Formula, Symmetry, Case, Functional, Remark, Result
monoclinic zirconia, #14, "Ti–Sc defect pair (TiZr–ScZr), charge 0, spin 1/2, about C1 symmetry, nucleus: O with 2 Zr at 2.05 to 2.07 Å and 1 Sc at 2.12 Å, 2.69 Å from the atom with the most spin", PBEsol on HSE06 geometries, "a lower, rearranged state exists", isotropic ¹⁷O hyperfine coupling a -6.49 MHz; axial ¹⁷O hyperfine coupling b (A∥ = a + 2b) -14.9 MHz; quadrupole coupling eQVzz/h of ¹⁷O 1.33 MHz; net spin on the atom (in its Voronoi cell) 0.097 electrons
alpha-quartz silica, #154, "Sn–S defect pair (SnSi–SO), charge +3, spin 1/2, about C1 symmetry, nucleus: O with 2 Si at 1.62 Å, 2.86 Å from the atom with the most spin", PBEsol on HSE06 geometries, -, isotropic ¹⁷O hyperfine coupling a -15.7 MHz; axial ¹⁷O hyperfine coupling b (A∥ = a + 2b) -4.13 MHz; quadrupole coupling eQVzz/h of ¹⁷O -5.01 MHz; net spin on the atom (in its Voronoi cell) 0.030 electrons
α-alumina, -, "substitutional Pt impurity at the Al site (PtAl), charge +2, spin 1/2, about C1 symmetry, nucleus: O with 4 Al at 1.84 to 2.05 Å, 3.46 Å from the atom with the most spin", r²SCAN on HSE06 geometries, in a test radical the isotropic part was over 25% off the all-electron value, isotropic ¹⁷O hyperfine coupling a -5.59 MHz; axial ¹⁷O hyperfine coupling b (A∥ = a + 2b) -6.25 MHz
monoclinic hafnium oxide, -, "Sr–S defect pair (SrHf–SO), charge +1, spin 1/2, on the O site with 3 Hf at a mean 2.08 Å, about C1 symmetry, nucleus: O with 4 Hf at 2.12 to 2.28 Å, 2.8 Å from the atom with the most spin", DD-PBE0 on HSE06 geometries, this charge is never the stable one, isotropic ¹⁷O hyperfine coupling a -4.54 MHz; axial ¹⁷O hyperfine coupling b (A∥ = a + 2b) -2.20 MHz; quadrupole coupling eQVzz/h of ¹⁷O -1.07 MHz; net spin on the atom (in its Voronoi cell) 0.013 electrons
rutile TiO2, P42/mnm, "Ru on Ti's site, charge +2, spin 1, about C2 symmetry, nucleus: O with 3 Ti at 1.93 to 1.99 Å, 3.98 Å from the atom with the most spin, mean of 2 alike", r²SCAN on HSE06 geometries, in a test radical the isotropic part was over 25% off the all-electron value, isotropic ¹⁷O hyperfine coupling a -0.68 MHz; axial ¹⁷O hyperfine coupling b (A∥ = a + 2b) -0.54 MHz
magnesium oxide (MgO), -, "vacancy–Na defect pair (VMg–NaMg), charge -1, spin 1, about C2v symmetry, nucleus: O with 6 Mg at 2.09 to 2.16 Å, 2.78 Å from the atom with the most spin, mean of 2 alike", DD-PBE0 on HSE06 geometries, -, isotropic ¹⁷O hyperfine coupling a -5.05 MHz; axial ¹⁷O hyperfine coupling b (A∥ = a + 2b) -5.01 MHz; quadrupole coupling eQVzz/h of ¹⁷O -1.08 MHz; net spin on the atom (in its Voronoi cell) 0.055 electrons
zirconium silicate (ZrSiO4), #141, "N–Al defect pair (NO–AlSi), charge +3, spin 1/2, about C1 symmetry, nucleus: O with 1 N at 1.16 Å and 2 Zr at 2.44 to 2.65 Å, 1.16 Å from the atom with the most spin", DD-PBE0 on HSE06 geometries, -, isotropic ¹⁷O hyperfine coupling a -12.4 MHz; axial ¹⁷O hyperfine coupling b (A∥ = a + 2b) -46.6 MHz; quadrupole coupling eQVzz/h of ¹⁷O 7.76 MHz; net spin on the atom (in its Voronoi cell) 0.229 electrons
wurtzite ZnO, P63mc, "Na on Zn's site next to Na on Zn's site, charge -1, spin 1/2, about Cs symmetry, nucleus: O with 2 Zn at 1.98 Å and 2 Na at 2.25 to 2.27 Å, with the most spin", r²SCAN on HSE06 geometries, in a test radical the isotropic part was over 25% off the all-electron value, isotropic ¹⁷O hyperfine coupling a -55.9 MHz; axial ¹⁷O hyperfine coupling b (A∥ = a + 2b) -73.3 MHz
tetragonal strontium titanate, -, "substitutional Hg impurity at the Ti site (HgTi), charge -1, spin 1/2, about C1 symmetry, nucleus: O with 1 Ti at 1.91 Å, 1 Hg at 2.09 Å and 4 Sr at 2.56 to 3.04 Å, 2.09 Å from the atom with the most spin, mean of 2 alike", r²SCAN on HSE06 geometries, this charge is never the stable one; some of the distortion may be the host's own; in a test radical the isotropic part was over 25% off the all-electron value, isotropic ¹⁷O hyperfine coupling a -56.8 MHz; axial ¹⁷O hyperfine coupling b (A∥ = a + 2b) -26.9 MHz
monoclinic gallium oxide, -, "Li–Fe defect pair (Li_i–Fe_Ga), charge +1, spin 5/2, on the Ga site with 6 O at a mean 2.00 Å, about C1 symmetry, nucleus: O with 3 Ga at 1.87 to 2.08 Å and 1 Fe at 2.11 Å, 2.11 Å from the atom with the most spin", r²SCAN on HSE06 geometries, in a test radical the isotropic part was over 25% off the all-electron value, isotropic ¹⁷O hyperfine coupling a -11.3 MHz; axial ¹⁷O hyperfine coupling b (A∥ = a + 2b) -2.98 MHz
InGaZnO4, P2/m, "Zn on Ga's site next to a vacancy of O, Ga and Zn ordered in rows, charge 0, spin 1/2, on the O site with 2 Ga and 2 Zn at a mean 1.99 Å, about Cs symmetry, nucleus: O with 1 Zn at 1.97 Å and 3 In at 2.17 to 2.18 Å, 1.97 Å from the atom with the most spin, mean of 2 alike", HSE06, this charge is never the stable one, isotropic ¹⁷O hyperfine coupling a -47.3 MHz; axial ¹⁷O hyperfine coupling b (A∥ = a + 2b) -4.84 MHz; quadrupole coupling eQVzz/h of ¹⁷O -1.04 MHz; field-gradient asymmetry η 0.42; net spin on the atom (in its Voronoi cell) 0.038 electrons; net s spin on the atom (in its PAW sphere) 0.005 electrons
hafnium silicate (HfSiO4), #141, "vacancy–Ti defect pair (VO–TiHf), charge +1, spin 1/2, about Cs symmetry, nucleus: O with 1 Si at 1.62 Å, 1 Ti at 2.02 Å and 1 Hf at 2.20 Å, 2.02 Å from the atom with the most spin", HSE06, -, isotropic ¹⁷O hyperfine coupling a 6.07 MHz; axial ¹⁷O hyperfine coupling b (A∥ = a + 2b) -1.56 MHz; net spin on the atom (in its Voronoi cell) 0.015 electrons; net s spin on the atom (in its PAW sphere) -0.001 electrons; net p spin on the atom (in its PAW sphere) -0.001 electrons
carbon (C), #227, "O–N defect pair (OC–NC), charge 0, spin 1/2, about Cs symmetry, nucleus: O with 2 C at 1.39 Å, part of the defect, 2.01 Å from the atom with the most spin", DD-PBE0 on HSE06 geometries, -, isotropic ¹⁷O hyperfine coupling a -214 MHz; axial ¹⁷O hyperfine coupling b (A∥ = a + 2b) -14.8 MHz; quadrupole coupling eQVzz/h of ¹⁷O -12.8 MHz; net spin on the atom (in its Voronoi cell) 0.103 electrons
rutile germanium dioxide, -, "vacancy–Si defect pair (VGe–SiGe), charge -2, spin 1, about C1 symmetry, nucleus: O with 3 Ge at 1.86 to 1.93 Å, 2.56 Å from the atom with the most spin", PBEsol on HSE06 geometries, -, isotropic ¹⁷O hyperfine coupling a -1.14 MHz; axial ¹⁷O hyperfine coupling b (A∥ = a + 2b) -3.01 MHz; quadrupole coupling eQVzz/h of ¹⁷O 7.02 MHz; net spin on the atom (in its Voronoi cell) 0.039 electrons
ordered Hf0.5Zr0.5O2, #7, "Y–C defect pair (YZr–CO), polar orthorhombic phase, Hf and Zr in alternate (001) planes, charge 0, spin 1/2, on the O site with 2 Hf and 1 Zr at a mean 2.11 Å, about C1 symmetry, nucleus: O with 2 Zr at 2.03 to 2.11 Å and 1 Hf at 2.24 Å, 2.75 Å from the atom with the most spin", HSE06, this charge is never the stable one, isotropic ¹⁷O hyperfine coupling a -9.29 MHz; axial ¹⁷O hyperfine coupling b (A∥ = a + 2b) -3.38 MHz; quadrupole coupling eQVzz/h of ¹⁷O 1.45 MHz; field-gradient asymmetry η 0.62; net spin on the atom (in its Voronoi cell) 0.024 electrons; net s spin on the atom (in its PAW sphere) 0.001 electrons
bixbyite indium oxide, -, "Ga–Al defect pair (GaIn–AlIn), charge +1, spin 1/2, on the In site with 6 O at a mean 2.18 Å and the In site with 6 O at a mean 2.19 Å, about C1 symmetry, nucleus: O with 1 Al at 2.05 Å, 1 Ga at 2.06 Å and 2 In at 2.30 to 2.36 Å, 2.53 Å from the atom with the most spin", DD-PBE0 on HSE06 geometries, -, isotropic ¹⁷O hyperfine coupling a -16.1 MHz; axial ¹⁷O hyperfine coupling b (A∥ = a + 2b) -19.5 MHz; quadrupole coupling eQVzz/h of ¹⁷O 4.02 MHz; net spin on the atom (in its Voronoi cell) 0.115 electrons
hexagonal lanthanum oxide, #164, "Si–N defect pair (SiLa–NO), charge -1, spin 1/2, on the O site with 4 La at a mean 2.39 Å, about C1 symmetry, nucleus: O with 4 La at 2.32 to 2.42 Å, 4.61 Å from the atom with the most spin", PBEsol on HSE06 geometries, this charge is never the stable one; the cell is far too small for this state, isotropic ¹⁷O hyperfine coupling a -0.23 MHz; axial ¹⁷O hyperfine coupling b (A∥ = a + 2b) -3.16 MHz; quadrupole coupling eQVzz/h of ¹⁷O 0.79 MHz; net spin on the atom (in its Voronoi cell) 0.068 electrons
rutile tin dioxide, -, "Sb–Ga defect pair (SbSn–GaSn), charge +1, spin 1/2, about Cs symmetry, nucleus: O with 1 Ga at 1.99 Å and 2 Sn at 2.07 Å, 2.8 Å from the atom with the most spin, mean of 2 alike", r²SCAN on HSE06 geometries, in a test radical the isotropic part was over 25% off the all-electron value, isotropic ¹⁷O hyperfine coupling a -5.88 MHz; axial ¹⁷O hyperfine coupling b (A∥ = a + 2b) -8.33 MHz
wurtzite AlN, P63mc, "O on N's site next to O on N's site, charge -1, spin 1/2, about C1 symmetry, nucleus: O with 3 Al at 1.80 to 1.91 Å, part of the defect, 1.91 Å from the atom with the most spin", PBEsol on HSE06 geometries, this charge is never the stable one, isotropic ¹⁷O hyperfine coupling a -14.7 MHz; axial ¹⁷O hyperfine coupling b (A∥ = a + 2b) -4.11 MHz; quadrupole coupling eQVzz/h of ¹⁷O 2.64 MHz; net spin on the atom (in its Voronoi cell) 0.027 electrons
cubic Y2O3, Ia-3, "N on O's site next to a vacancy of Y, charge 0, spin 1, on the Y site with 6 O at a mean 2.28 Å, about C1 symmetry, nucleus: O with 4 Y at 2.29 to 2.31 Å, 3.06 Å from the atom with the most spin", PBEsol on HSE06 geometries, -, isotropic ¹⁷O hyperfine coupling a -1.81 MHz; axial ¹⁷O hyperfine coupling b (A∥ = a + 2b) -1.54 MHz; quadrupole coupling eQVzz/h of ¹⁷O 0.93 MHz; net spin on the atom (in its Voronoi cell) 0.019 electrons